| formula | symmetry | system | functional | remark | result |
|---|---|---|---|---|---|
| Ta2C (tantalum hemicarbide) | No. 164 | Ir_i center | r²SCAN | not checked against measurements | heat of solution of Ir from bulk iridium 5.45 eV |
| 4H-silicon carbide | No. 186 | V_Si–S_C, in its lowest form at each charge | r²SCAN | the spin is unsure; not checked against measurements | P_min (q = 0), lowest principal value of the elastic dipole tensor P_ij (P > 0 for expansion) 8.9 eV; median of the three elastic dipole tensor eigenvalues for the defect with charge 0 (positive when the crystal tends to expand) 12.0 eV; largest eigenvalue of the defect force-dipole tensor at charge 0 (positive when the defect expands the lattice) 12.0 eV |